Computed values

Q: What does optB88-vdW//rev-vdW-DF2 give for Al(CH3CH(CH2)CH3)F adsorbed on Al-terminated NiAl(100) (remark: the same calculation in rev-vdW-DF2 missed its lab check)?
A: The formation energy (against Al(s), CH4(g), HF(g) and H2(g)) is -0.80 eV.

Task: estimate the optB88-vdW//rev-vdW-DF2 result for C2 adsorbed on Al/Cu-terminated θ-CuAl2 (101) slab (remark: the same calculation in rev-vdW-DF2 missed its lab check; the surface itself rearranges).
Answer: formation energy (against CH4(g) and H2(g)) 4.07 eV

Task: estimate the r²SCAN+rVV10//rev-vdW-DF2 result for CHCCCHC adsorbed on the Ir(100) surface (remark: the same calculation in rev-vdW-DF2 missed its lab check).
Answer: formation energy (against CH4(g) and H2(g)) 5.88 eV

Q: What does r²SCAN give for Ga_As defect near the interface between Al2O3 and As-terminated GaAs(001) (9.4 Å into the GaAs from interface 2, the lower As-terminated (001) face of GaAs against Al2O3, at a site bonded to 4 Ga, Fermi level at the VBM of GaAs, against α-Ga and grey As) (remark: one site in one model; not checked against measurements)?
A: The formation energy (charge -2) is 3.03 eV.

Q: What does optB88-vdW//rev-vdW-DF2 give for Hf(HCl)CpNCl adsorbed on Hf/N-terminated HfN(100) (remark: the same calculation in rev-vdW-DF2 missed its lab check; some starts fell apart, so it may be short-lived)?
A: The formation energy (against Hf(s), CH4(g), HCl(g), NH3(g) and H2(g)) is 0.43 eV.

Q: What does RPBE//rev-vdW-DF2 give for Ti(N(CH3)2)Cl adsorbed on Si/Ti-terminated C54-TiSi2(131) (axes a < b < c) (remark: the same calculation in rev-vdW-DF2 missed its lab check)?
A: The formation energy (against Ti(s), CH4(g), NH3(g), HCl(g) and H2(g)) is -1.27 eV.

Q: What does HSE give for an O vacancy near the interface of amorphous ZrO2 on amorphous Al2O3 (0.0 Å into the amorphous Al2O3 from interface 1, at a site bonded to 2 Al + 1 Zr, Fermi level at the VBM of amorphous ZrO2, against O2 molecules) (remark: one site in one model; not converged with the cell's size; an unsure charge correction; not checked against measurements)?
A: The formation energy (charge +1) is 1.33 eV.

Q: What does HISS give for missing oxygen atom in amorphous In-Ti oxide with an In-to-Ti atomic ratio of 5:1 (site mean, EF set to the CBM, μ = ½E(O2)) (remark: a learned potential made the glass; not checked against measurements; single trapped electrons weren't searched, and may be lower in hybrids)?
A: The formation energy (charge +2) is 3.70 eV.

Q: What does optB88-vdW//rev-vdW-DF2 give for Al(N(CH$_{3}$)$_{2}$)3Cl adsorbed on the Al/Ru-terminated RuAl(110) surface (remark: the same calculation in rev-vdW-DF2 missed its lab check)?
A: The formation energy (against Al(s), CH4(g), NH3(g), HCl(g) and H2(g)) is 0.48 eV.

Task: estimate the r²SCAN result for amorphous InGaZnO4 containing an Cl_i defect (at a site where it rests at charge -1 as a chloride ion, with Cl bonded to Ga at 2.47 Å, In at 2.67 Å, Zn at 2.76 Å, In at 2.97 Å, Fermi level at the conduction band minimum, against ½Cl2) (remark: a learned potential made the glass; not checked against measurements; one site in one model).
Answer: formation energy (charge -1) -0.96 eV

Q: What does HSE give for a vacant arsenic site near the boundary between the HfO2 overlayer and gallium-terminated GaAs(001) (4.7 Å into the GaAs from interface 1, the upper cation-terminated (001) face of GaAs against HfO2, at a site bonded to 4 Ga, Fermi level at the VBM of GaAs, against grey As) (remark: one site in one model; not converged with the cell's size; not checked against measurements)?
A: The formation energy (charge -1) is 4.33 eV.

Q: What does optB88-vdW//rev-vdW-DF2 give for SiHCl2 on Si-terminated Mo3Si(110) with a preadsorbed N(CH3)2 density of 3.7 × 10¹⁴ cm⁻² (1.35 nm² of surface per periodic cell) (remark: the same calculation in rev-vdW-DF2 missed its lab check on clean surfaces; the search may have missed a lower arrangement of the layer)?
A: The formation energy (against HCl(g), SiH4(g) and H2(g)) is -2.61 eV and the change in adsorption energy from the clean surface (positive if weaker) is 0.23 eV.

Task: estimate the HSE result for a Si vacancy near the interface of SiO2 on Si(111) (3.8 Å into the Si from interface 2, at a site bonded to 4 Si, Fermi level at the VBM of Si, against Si) (remark: one site in one model; a nearby site is lower; a lower state of another sort isn't counted; not checked against measurements).
Answer: formation energy (charge +1) 3.96 eV and formation energy (charge -1) 4.79 eV

Q: What does RPBE//rev-vdW-DF2 give for Co/Si-terminated CoSi2(110) with adsorbed CHNC (remark: the same calculation in rev-vdW-DF2 missed its lab check)?
A: The formation energy (against CH4(g), NH3(g) and H2(g)) is 4.51 eV.

Q: What does HSE give for O at an interstitial site in amorphous In-Ga-Zn oxide (In:Ga:Zn = 2:1:2 at. ratio) (mean over 3 sites with 1 In + 1 Ga + 2 Zn around the defect's anion, Fermi level at the conduction band minimum, against ½O2) (remark: a learned potential made the glass; not checked against measurements, and a related check on crystals missed)?
A: The formation energy (charge -2) is -0.73 eV.

Task: estimate the rev-vdW-DF2 result for CH3NCH/Ni2Al3(10-11) (Al-terminated) (remark: this method missed its lab check).
Answer: formation energy (against CH4(g), NH3(g) and H2(g)) 0.90 eV